Calculated properties

C at the Σ5 symmetric tilt grain boundary on the (310) plane with [001] tilt axis in fcc Rh, most stable site, solute coverage of 1 atom per 0.91 nm² by DFT (r2SCAN) → shortest C–Rh interatomic distance involving the solute 1.96 angstrom, Bader charge on the C solute atom -0.52 e, Voronoi cell volume of the C solute 9.8 Å³
C interstitial at the Σ3 (112)[1-10] symmetric tilt grain boundary in CsCl-type RhAl, most stable site, solute coverage of 1 atom per 0.87 nm² by DFT (r2SCAN) → shortest C–Rh interatomic distance involving the solute 1.96 angstrom, shortest C–Al interatomic distance involving the solute 1.98 angstrom, Bader charge on the C solute atom -2.08 e, Voronoi cell volume of the C solute 8.7 Å³
C at the coincidence interface between Rh(111) and bilayer graphene, most stable site, one solute atom per 0.81 nm², matched at 13:16 surface cells, rotated by 13.9°, graphene strained by -1.6% and -1.6% by r²SCAN+rVV10 (remark: an idealized interface, with no sites tried inside the graphene) → shortest C–Rh interatomic distance involving the solute 1.86 angstrom, Bader charge on the C solute atom -0.43 e, Hirshfeld-projected local moment on the C impurity atom 0.00 μB, Voronoi cell volume of the C solute 12.2 Å³